Simulation summary

Task: estimate the r2SCAN result for SnSiO4 (space group No. 7) (under biaxial strain of +1% in the (001) plane).
Answer: strain energy 0.313 meV per atom and direction-averaged in-plane stress σip (positive for tension) 0.678 GPa

Q: What does PET-OMat-S (machine-learned potential) give for In2Ga3AlN6 (space group No. 6) (biaxially strained by +1.5% in the (001) plane, cell otherwise fixed)?
A: The strain energy is 6.454 meV per atom and the direction-averaged in-plane stress σip (positive for tension) is 5.068 GPa.

Task: estimate the LDA result for K2Li8TaNbO10 (space group No. 1) (biaxially strained by +1.6% in the (010) plane, cell otherwise fixed).
Answer: strain energy 2.936 meV per atom and direction-averaged in-plane stress σip (positive for tension) 3.270 GPa

Task: estimate the PET-MAD-S 1.6 (machine-learned potential) result for Sc2PCl3 (space group No. 123) (+3% [110] uniaxial strain).
Answer: strain energy 6.897 meV per atom and uniaxial stress σ (positive in tension) 3.179 GPa

Q: What does GFN1-xTB (tight binding) give for Ge7Si3 (space group No. 160) (under biaxial strain of +0.8% in the (10-10) plane)?
A: The strain energy is 1.276 meV per atom and the direction-averaged in-plane stress σip (positive for tension) is 1.066 GPa.

Task: estimate the PBEsol result for YScAlN3 (space group No. 156) (biaxially strained by -2.4% in the (10-10) plane, cell otherwise fixed).
Answer: strain energy 21.93 meV per atom and direction-averaged in-plane stress σip (positive for tension) -13.44 GPa

Q: What does PBEsol give for La2Ru6SiGe3 (space group No. 187) (biaxially strained by -3.6% in the (0001) plane, cell otherwise fixed) (remark: doubtful)?
A: The strain energy is 59.02 meV per atom.

Q: What does CHGNet 0.3.0 (machine-learned potential) give for InGa2PAs2 (space group No. 156) (-1.2% [1-100] uniaxial strain)?
A: The strain energy is 0.427 meV per atom and the uniaxial stress σ (positive in tension) is -0.439 GPa.

Q: What does PBEsol give for TlSe-type InGaSe2 (under biaxial strain of -1.5% in the (110) plane)?
A: The strain energy is 2.765 meV per atom and the direction-averaged in-plane stress σip (positive for tension) is -1.163 GPa.

Q: What does PBEsol give for LiF (space group No. 225) (+1.6% [001] uniaxial strain)?
A: The strain energy is 0.564 meV per atom and the uniaxial stress σ (positive in tension) is 1.508 GPa.

Q: What does MACE-MPA-0 (machine-learned potential) give for GeSi2 (space group C2/m) (+3.6% uniaxial strain along [100], other dimensions held)?
A: The strain energy is 12.49 meV per atom and the uniaxial stress σ (positive in tension) is 5.027 GPa.

Task: estimate the PBE result for SnSi5C4Ge2 (space group No. 156) (under biaxial strain of +3% in the (10-10) plane) (remark: doubtful).
Answer: strain energy 21.56 meV per atom

Q: What does GFN1-xTB (tight binding) give for Sn3GeSi2 (space group No. 156) (under biaxial strain of +1% in the (10-10) plane)?
A: The strain energy is 1.683 meV per atom and the direction-averaged in-plane stress σip (positive for tension) is 0.972 GPa.

Task: estimate the PBE result for α-quartz SiO2 (space group No. 152) (-2% [0001] uniaxial strain).
Answer: strain energy 1.723 meV per atom and uniaxial stress σ (positive in tension) -2.125 GPa

Q: What does PBEsol give for alpha-Zn3P2 (space group No. 137) (under biaxial strain of -3% in the (100) plane)?
A: The strain energy is 16.16 meV per atom and the direction-averaged in-plane stress σip (positive for tension) is -4.785 GPa.

Q: What does PBEsol give for HfSnGe2O8 (space group No. 82) (+1.6% [001] uniaxial strain)?
A: The strain energy is 1.593 meV per atom and the uniaxial stress σ (positive in tension) is 3.350 GPa.

Q: What does PET-MAD-S 1.6 (machine-learned potential) give for WRu3O8 (space group No. 10) (under biaxial strain of +4.5% in the (001) plane)?
A: The strain energy is 28.88 meV per atom and the direction-averaged in-plane stress σip (positive for tension) is 10.33 GPa.

Task: estimate the PBEsol result for In4P2AsSb (space group No. 115) (under biaxial strain of +1.5% in the (001) plane).
Answer: strain energy 2.856 meV per atom and direction-averaged in-plane stress σip (positive for tension) 1.074 GPa

Q: What does PBEsol give for Mg2CdZnSe4 (space group No. 123) (under biaxial strain of -1.5% in the (110) plane)?
A: The strain energy is 3.869 meV per atom and the direction-averaged in-plane stress σip (positive for tension) is -2.090 GPa.

Q: What does PBE give for Hg4S2SeTe (space group No. 156) (under biaxial strain of -1% in the (11-20) plane)?
A: The strain energy is 1.038 meV per atom and the direction-averaged in-plane stress σip (positive for tension) is -0.570 GPa.

Task: estimate the SevenNet-l3i5 (machine-learned potential) result for Ge3Si2 (space group No. 160) (under biaxial strain of +3% in the (100) plane).
Answer: strain energy 16.37 meV per atom and direction-averaged in-plane stress σip (positive for tension) 3.741 GPa

Q: What does r2SCAN give for La4ZrSi2O12 (space group No. 148) (under biaxial strain of -0.8% in the (0001) plane)?
A: The strain energy is 1.884 meV per atom and the direction-averaged in-plane stress σip (positive for tension) is -2.940 GPa.

Task: estimate the MACE-MPA-0 (machine-learned potential) result for TaNbN (space group No. 8) (under biaxial strain of -1.6% in the (001) plane).
Answer: strain energy 8.016 meV per atom and direction-averaged in-plane stress σip (positive for tension) -5.900 GPa

Task: estimate the RPBE result for lonsdaleite (C) (space group No. 194) (under biaxial strain of -1.5% in the (10-10) plane).
Answer: strain energy 12.03 meV per atom and direction-averaged in-plane stress σip (positive for tension) -19.53 GPa